DFT results

Crystal  System  Method  Remark  log10 of the Mo(110)/SiO2 uptake rate ratio at 250 °C  log10 of the Mo(110)/SiO2 uptake rate ratio at 400 °C
clean Mo(110) vs. amorphous SiO2 with 4.1 OH/nm²  initial uptake of MoOCl4 after the inhibitor aniline (100 Pa; a full layer wherever it stays), at 10 Pa precursor  transition-state theory on optB88-vdW//r2SCAN+rVV10 (no better than guessing on published processes)  r2SCAN+rVV10 missed its lab check on sticking probabilities; first steps on ideal surfaces, not a film's selectivity; one patch of a glass that a learned potential made; the slab has a lower form; this approach missed its lab check on selectivity; uptake on Mo(110) may be too high  1.1  1.9